With PET-MAD-S 1.6+D3(BJ) (machine-learned potential), we obtain for monoclinic Zr<sub>2</sub>N<sub>2</sub>AtI in C2/c an atomic volume of 24.7 Å³ per atom.
With DFT (PBEsol), we obtain for orthorhombic La<sub>3</sub>Y<sub>2</sub>Sc<sub>4</sub>Ga<sub>6</sub> in F222 an atomic volume of 24.3 Å³ per atom.
With HSE12s, we obtain for the (100) tetragonal Co<sub>2</sub>NiCu surface in I-4m2 (5.3 Å film) a net spin moment of 1.23 μB/atom.
Calculations on the (11-20) surface of CaVB4 in P6/mmm (6.1 Å film) with HSE06 hybrid DFT yield a work function Φ of 3.61 eV.
Calculations on rhombohedral Sc<sub>3</sub>In<sub>2</sub>Ga<sub>2</sub>N<sub>7</sub> in R3m with r2SCAN meta-GGA yield a ΔH<sub>f</sub> of -0.92 eV/atom.
Calculations on monoclinic PtTa<sub>2</sub>S<sub>2</sub>Se<sub>4</sub> in C2/m with r²SCAN-L (remark: doubtful: it includes the strain energy of another functional's geometry) yield a ΔH<sub>f</sub> of -0.82 eV/atom.
With r2SCAN meta-GGA, we obtain for a neutral Y-on-Te antisite defect (Y<sub>Te</sub>) (site 1 of 2) in orthorhombic Y<sub>4</sub>IrTe<sub>3</sub> in Cmmm (32-atom cell) a mean outward NN displacement Δr around the defect of 0.266 angstrom and a maximum host-atom displacement of 0.314 angstrom.
With DFT (PBEsol), we obtain for the (100) zircon-type ytterbium orthovanadate surface (7.0 Å film) (remark: 4f levels left out) an ionization potential (IP) of 7.44 eV.
With r2SCAN meta-GGA, we obtain for the (10-10) trigonal Fe<sub>3</sub>Co<sub>2</sub>Pt surface in P-3m1 (10.5 Å film) a surface energy σ of 2.24 J/m^2.
With TM, we obtain for a (100)-oriented slab of CrRh<sub>8</sub> (about 8 Å thick ({110} on the underlying cubic axes), with Au for the outermost Rh) a net spin moment of 0.09 μB/atom.
Calculations on La6Sn3O2 in I4/mmm with r2SCAN meta-GGA yield an atomic volume of 29.3 Å³ per atom.
Calculations on a neutral Y monovacancy (V<sub>Y</sub>) (8-fold site) in tetragonal Mg<sub>3</sub>Y<sub>2</sub> in P4/mmm (40-atom cell, Y-rich) with OFR2 (remark: doubtful: it includes the strain energy of another functional's geometry) yield a ΔE<sub>f</sub> of 1.90 eV.
With HSE06 hybrid DFT, we obtain for Au substituting for Pt in PtPd3 in P-6m2 (11.1% Au) a D(E) averaged from about 0.4 eV below to about 0.4 eV above E<sub>F</sub> of 1.283 states/eV per atom.
Calculations on a (100)-oriented slab of CaFeNiAs<sub>2</sub> (about 8 Å thick, with Sb for the outermost As) with DFT (PBEsol) yield an avg. NN distance r<sub>NN</sub> of 2.433 angstrom, a geometric thickness (center to center of the outermost atoms) of 7.105 angstrom and a substituent–host nearest-neighbor distance in the film of 2.491 angstrom.
Calculations on the (100) orthorhombic ScNiCu surface in Cmcm (3.9 Å film) with HSE06 hybrid DFT (remark: doubtful: it includes the strain energy of another functional's geometry) yield a surface energy σ of 1.58 J/m^2.
With r2SCAN meta-GGA, we obtain for Mg4IrCu2 in R-3m a ΔH<sub>f</sub> of -0.15 eV/atom.